MoO(CH3)Cl2* → Mo(CH3)Cl2* + O* on Mo(110)
functional: RPBE//rev-vdW-DF2
remark: a bond is so stretched that an adsorbate may be little more than its pieces; an earlier saddle may be higher; further bonds break past the saddle
activation barrier from the adsorbed reactant: 0.27 eV

amorphous 2:3:1 indium-gallium-zinc oxide, O atom (bonded to 3 Ga at 1.84 to 2.11 Å), no defects, quench #1
functional: r2SCAN
remark: such values missed their lab check; a learned potential made the glass
quadrupole coupling C_Q of ¹⁷O: 4.31 MHz
field-gradient asymmetry η: 0.44

gaseous GeHBr⁺, doublet, cation of: bromogermylene
functional: ωB97X-D3(BJ)
Hirshfeld charge on the Ge atom: 0.74 e
Hirshfeld charge on the H atom: 0.07 e
Hirshfeld charge on the Br atom: 0.19 e
Hirshfeld spin population on the Ge atom: 0.62
Hirshfeld spin population on the H atom: 0.18
Hirshfeld spin population on the Br atom: 0.20

OH/H-terminated Si(100)-(2×1) (one of each per dimer, all OH on the same side of the dimer row), band of the C-H stretch of CH2 bonded to C and N (the lower in wavenumber of 2 such; one mode per cell) at the reacting site after the step O-H* + Hf(NEtMe)4 → O-Hf(NEtMe)3* + HNEtMe, supercell cross-section 1.2 nm²
functional: rev-vdW-DF2
remark: the product may have lower forms
mean length of the stretching bonds: 1.113 Å

interstitial In in amorphous Al2O3, q = +2, midgap Fermi level, mean over the most stable site in each supercell
functional: PBEsol on r²SCAN geometries
remark: not checked against measurements; a learned potential made the glass
solution energy (against bulk In): 2.04 eV
solution energy (against a free In atom): -0.69 eV

Pt2Al (space group Pmma, orthorhombic), r²SCAN geometry, b < c < a setting
functional: HSE06
ballistic conductance per area (across the (001) plane): 0.109 ×10¹⁵ S/m²
ballistic conductance per area (across the (100) plane): 0.144 ×10¹⁵ S/m²
ballistic conductance per area (across the (010) plane): 0.149 ×10¹⁵ S/m²
ballistic conductance per area (across the (110) plane): 0.152 ×10¹⁵ S/m²
ballistic conductance per area (across the (101) plane): 0.114 ×10¹⁵ S/m²
ballistic conductance per area (across the (011) plane): 0.142 ×10¹⁵ S/m²

β-Si3N4(0001) with 6.0 NH2 and 6.0 NH per nm², Si atom (in ClHSi; bonded to H and Cl, and to N of the surface) of the adsorbed product of the step N-SiH2Cl* + H → N-SiHCl* + H2 (earlier: SiH2Cl2 binds at N-H and loses Cl as HCl), coverage 0.67 per nm²
functional: r²SCAN ΔSCF on r²SCAN+rVV10 geometries
remark: its lab check passed, but had no case like this; the product may have lower forms; less sure, as electrons probably drifted into a level that the hole pulls down
core-level Si 2p3/2 binding energy (from the vacuum level of the adsorbate-free surface, calibrated to one measured line): 105.46 eV
core-level Si 2p3/2 binding-energy shift (relative to the substrate's own line): 0.79 eV
final-state (screening) part of the Si 2p3/2 shift (relative to the substrate's own line): -0.02 eV

a free-standing (-111) film of 6 cation layers cut from monoclinic (P21/c) Hf0.5Zr0.5O2, Hf and Zr in alternate planes, bare, doped with 1 Ti for Hf per 44 Å² cell, dopants in the second cation layer
functional: r²SCAN on r²SCAN+rVV10 geometries
remark: not checked against measurements
solution energy (taking up rutile TiO2 and giving off monoclinic HfO2): 0.359 eV per Ti
change on doping in the vacuum-level step (face near the dopants minus far face): 0.06 eV

V_O–2H complex in low-density a-InGaZnO4 (5.24 g/cm³), no. of sampled sites that can trap electrons: 8, Fermi level position: CBM
functional: DD-PBE0
remark: a learned potential made the glass; not checked against measurements
share of sites whose stable charge is 0: 75 %
share of sites whose stable charge is +1: 12 %
share of sites whose stable charge is +2: 12 %

pristine W(110), Mo atom (in F4Mo; bonded to 4 F, and to W of the surface) of reacted MoF6 (split into F4Mo (on W) and 2 × F (on W)), θ = 0.88 nm⁻²
functional: PBEsol ΔSCF on r²SCAN+rVV10 geometries
remark: not checked against measurements; other products may be lower; less sure for a transition metal in a compound
core-level Mo 3d5/2 binding-energy shift (relative to Mo bonded to 6 F in gaseous MoF6, after adding the adsorbate-free surface's work function): -9.18 eV

amorphous 1:4:1 indium-gallium-zinc oxide, O atom (neighbours Ga at 1.90 Å (which has 4 O), In at 2.15 Å (5 O), In at 2.15 Å (4 O), Zn at 2.21 Å (5 O); 2.62 Å from the defect) at an O vacancy (charge +1; the missing O was bonded to 1 In and 2 Ga; nearest metals In at 1.4 Å, Ga at 1.8 Å, Ga at 3.2 Å, Ga at 3.3 Å and Ga at 3.4 Å)
functional: LAK on r²SCAN geometries
remark: a learned potential made the glass; this form is never the stable one in HSE06
net s spin on the atom (in its PAW sphere): 0.005 electrons
net p spin on the atom (in its PAW sphere): 0.059 electrons

8-formula-unit anatase TiO2 cell containing 4 Y_Ti and 2 oxygen vacancies (V_O), lowest-energy arrangement identified, zero stress, space group C2/c
functional: r²SCAN+rVV10
remark: not checked against measurements; the anatase cell is probably only metastable; the anatase cell is partly reconstructed
mean bond length of Ti: 1.824 Å
effective coordination number of Ti: 4
mean bond length of Y: 2.258 Å
effective coordination number of Y: 5.9

electron-impact dissociative attachment of MoI4 gas forming MoI3 and I⁻
functional: PBE0-D3(BJ)//ωB97X-D3(BJ)
remark: not checked against measurements
thermochemical threshold energy at 0 K: -0.63 eV

T-phase (P42/nmc) HfO2 (112) film with 8 layers of metal ions and vacuum on both sides, indices for (a, b, c) = (3.6, 3.6, 5.2) Å, 3 HF(ads) per 36 Å² on each side
functional: r²SCAN+rVV10
remark: not checked against measurements; it may have no barrier to the lower form; sensitive to the arrangement of H; only metastable; the k-mesh can miss a band edge
electron affinity (from the bulk band edge, mean of both faces): 2.75 eV

gaseous La(OH)3, name: trihydroxolanthanum
functional: ωB97M-V//ωB97X-D3(BJ)
La 6s share of the extra electron's orbital in the relaxed anion: 45 %
La 5d share of the extra electron's orbital in the relaxed anion: 14 %
share of the extra electron's orbital in the relaxed anion that lies outside the free atoms' occupied shells: 40 %
root-mean-square radius of the extra electron's orbital in the relaxed anion: 3.7 Å

ScAl (space group Pm-3m, cubic), oxygen interstitial migration, highest-energy TS for 3D migration, O coordination: 1 Al + 2 Sc
functional: r2SCAN
Bader charge of O: -1.58 e
Bader volume of O: 13.0 Å³

CHCHCHCCO(a) → CHCHCH(a) + CCO(a) on the copper (111) surface
functional: optB88-vdW//rev-vdW-DF2
remark: not checked against measurements
reaction energy (each species adsorbed separately): 0.25 eV

Co(MeCp)2 adsorbed on α-cristobalite SiO2(101) with 4.9 single silanols per nm², coverage 0.61 per nm², intact
functional: r²SCAN+rVV10
remark: this method missed its lab check
adsorption energy (negative if bound): -0.79 eV

gas-phase reaction HfI4 → HfI3 + I
functional: ωB97M-V//PBE0-D3(BJ)
remark: not checked against measurements
reaction enthalpy at 298 K: 336.5 kJ/mol

zinc-blende InAs (space group F-43m), Br on As's site
functional: r²SCAN+rVV10 with HSE06 band edges + a hydrogenic model with r²SCAN's band mass
remark: spin-orbit coupling matters here, and is left out; this method missed its lab check
transition level above valence band (+2/+1): 0.41 eV
transition level below conduction band (+2/+1): 0.01 eV
transition level above valence band (+1/0): 0.42 eV
transition level below conduction band (+1/0): 0.00 eV

bare Ta(110), ordered monolayer of the phosphonic acid C10H6F17O3P (R-PO(OH)2 → RPO3H* + ½ H2, R = 1H,1H,2H,2H-perfluorodecyl), 3.72 molecules per nm², 2 per cell
functional: optB88-vdW on rev-vdW-DF2 geometries
remark: not checked against measurements
reaction energy per molecule (from the uncoated surface and the gas, negative if favourable): -4.14 eV

reaction Ru(dmbd)(CO)3(g) + 3 CH3OH(g) → Ru(s) + dmbd(g) + 3/2 CO2(g) + 3 HCHO(g) + 3/2 CH4(g), dmbd: 2,3-dimethylbutadiene
functional: CCSD(T) with measured sublimation enthalpies
reaction enthalpy at 298 K: 1.00 eV

gas-phase dissociative electron attachment e⁻ + TiCl3(OEt) → TiCl3⁻ + OEt
functional: ωB97M-V//ωB97X-D3(BJ)
remark: not checked against measurements; a structure keeps a stray imaginary mode
thermochemical threshold energy at 0 K: 1.65 eV

hydroxylated (-111) surface of monoclinic ZrO2, bearing 4.5 bridging OH groups per square nanometre, reaction O-Zr(NMe2)3* → O-Zr(NMe2)(NMeCH2)* + HNMe2 (hydrogen transfer between ligands; following O-H* + Zr(NMe2)4 → O-Zr(NMe2)3* + HNMe2; the grafted Zr is bonded to two O of the surface), periodic surface cell, 1.33 nm²
functional: r²SCAN+rVV10
remark: not checked against measurements
activation barrier: 1.59 eV
reverse barrier (from the adsorbed products): 0.61 eV
overall barrier (largest rise from any state to a later one, desorption included): 2.22 eV

Si-Si bond cleavage in Si(SiH3)2(OH)-SiH3 (a cluster model of silicon) by F⁻ in aqueous solution, 4 added explicit waters, c(etchant) = 1 mol/L, along the associative path
functional: r²SCAN-D4/SMD//B3LYP-D4
remark: this method missed its lab check; the change with temperature is unreliable
log10 of the Eyring rate per bond in s⁻¹ (80 °C, 1 mol/L of etchant): 1.4

gaseous NbF3Cl2, name: dichlorotrifluoroniobium
functional: r²SCAN-D4//ωB97X-D3(BJ)
remark: not checked against measurements
vertical ionization energy: 11.95 eV
adiabatic ionization energy: 10.73 eV
vertical electron affinity: 1.56 eV
adiabatic electron affinity: 2.46 eV
anion vertical detachment energy: 2.87 eV

Si substituting for Ni at the metastable form of the coincidence interface of Si-terminated NiSi2(111) with O-terminated α-quartz SiO2(0001), most stable site, one antisite atom per 0.88 nm², matched at 7:4 surface cells, rotated by 19.1°, SiO2 strained by 2.4% and 2.4%
functional: r2SCAN
remark: an idealized interface, with no sites tried inside the SiO2; the partner has distorted; the clean interface may be only metastable
shortest Si-Ni distance from the antisite atom: 2.30 Å
shortest Si-Si distance from the antisite atom: 2.34 Å
Bader charge of the Si antisite atom: 0.24 e
Voronoi volume of the Si antisite atom: 15.4 Å³

gaseous Si(SiH3)F2⁺, singlet, cation of: difluoro(silyl)silicon
functional: ωB97X-D3(BJ)
Hirshfeld charge on the central Si atom: 0.78 e
Hirshfeld charge on the silyl ligand: 0.42 e
Hirshfeld charge on each F atom: -0.10 e

the gas-phase dissociative electron attachment e⁻ + i-C3F7CN → (CF3)2CCN⁻ + F, parent molecule: heptafluoroisobutyronitrile
functional: r²SCAN-D4//ωB97X-D3(BJ)
remark: not checked against measurements
thermochemical threshold energy at 0 K: 0.47 eV

O-site N dopant in amorphous InGaZnO (In/Ga/Zn = 4/2/3), O site, original bond lengths Ga–O 1.82 Å, Zn–O 1.97 and 2.02 Å, In–O 2.26 Å
functional: r2SCAN
remark: a learned potential made the glass; not checked against measurements, and a related check on crystals missed; a single hole may be bound too weakly; one site in one model
effective correlation energy U: 0.40 eV

gas-phase dissociation CuH(acac)⁻ → CuH⁻ + acac, acac: acetylacetonato
functional: ωB97M-V//ωB97X-D3(BJ)
remark: not checked against measurements; the double hybrid and the other functionals disagree
dissociation energy at 0 K: 4.14 eV

bare C54-TiSi2(001) slab, reaction MoO2Br2 → MoOBr2* + O*, simulation cell cross-section 1.57 nm²
functional: rev-vdW-DF2//r²SCAN+rVV10
remark: r2SCAN+rVV10 missed its lab check on barriers; a higher saddle may lie on the way; includes a rearrangement of the surface; its electronic state is in doubt; other bonds change too; the slab has a lower form
activation barrier (from the adsorbed state): 0.35 eV